Task: estimate the SevenNet-0 (machine-learned potential) result for Cu2Hf2PdScZn3 (Amm2).
Answer: transverse speed of sound in a polycrystal 1.557 km/s and elastic Debye temperature 206.2 K

Q: What does PET-MAD-S 1.6 (machine-learned potential) give for ordered CsRb2Au3Sb0.5As1.5 (Pm)?
A: The transverse speed of sound in a polycrystal is 1.057 km/s and the elastic Debye temperature is 111.1 K.

Q: What does MACE-MPA-0+D3(BJ) (machine-learned potential) give for ordered Mg0.5Cd0.5Te0.75S0.25 (Cm)?
A: The transverse speed of sound in a polycrystal is 1.675 km/s and the elastic Debye temperature is 178.2 K.

Task: estimate the PBEsol result for ordered Hf0.25Zr0.75WAg (I4mm).
Answer: transverse speed of sound in a polycrystal 2.213 km/s and elastic Debye temperature 283.6 K

Q: What does MACE-MPA-0 (machine-learned potential) give for AgO6PdPt2 (Cmmm)?
A: The transverse speed of sound in a polycrystal is 2.338 km/s and the elastic Debye temperature is 340.5 K.

Q: What does PBEsol give for CoMgNNi2 (P4/mmm)?
A: The transverse speed of sound in a polycrystal is 3.623 km/s and the elastic Debye temperature is 548.4 K.

Task: estimate the HSE06 result for Zr6In4AlGa (I4/mmm).
Answer: transverse speed of sound in a polycrystal 2.868 km/s and elastic Debye temperature 344.7 K

Q: What does PET-MAD-S 1.6+D3(BJ) (machine-learned potential) give for ordered NaLiMg0.5Zn0.5Te2 (Cm)?
A: The transverse speed of sound in a polycrystal is 2.022 km/s and the elastic Debye temperature is 225.3 K.

Q: What does EAM (force field) give for Fe2PdPt5 (I4/mmm) (remark: not the ground state)?
A: The transverse speed of sound in a polycrystal is 2.074 km/s and the elastic Debye temperature is 289.6 K.

Task: estimate the PET-OMat-S (machine-learned potential) result for Co3Rh5Zn4B4 (P1).
Answer: transverse speed of sound in a polycrystal 2.938 km/s and elastic Debye temperature 433.7 K

Task: estimate the SevenNet-0 (machine-learned potential) result for Ag4Ga4Se3S5 (P1).
Answer: transverse speed of sound in a polycrystal 1.797 km/s and elastic Debye temperature 210.2 K

Q: What does N12 give for AgInMgSSe2 (Cm)?
A: The transverse speed of sound in a polycrystal is 1.841 km/s and the elastic Debye temperature is 209.0 K.

Q: What does r2SCAN give for VMoSiGe3 (Cm)?
A: The transverse speed of sound in a polycrystal is 4.283 km/s and the elastic Debye temperature is 578.3 K.

Task: estimate the PET-OMat-S (machine-learned potential) result for ordered Cd0.25Zn0.5Hg0.25Se (I-4).
Answer: transverse speed of sound in a polycrystal 1.855 km/s and elastic Debye temperature 206.8 K

Q: What does r2SCAN give for Cu2In2TeSeS2 (P1)?
A: The transverse speed of sound in a polycrystal is 2.084 km/s and the elastic Debye temperature is 240.7 K.

Task: estimate the PBEsol result for Au2K2Te4Th (C2/m).
Answer: transverse speed of sound in a polycrystal 1.216 km/s and elastic Debye temperature 126.4 K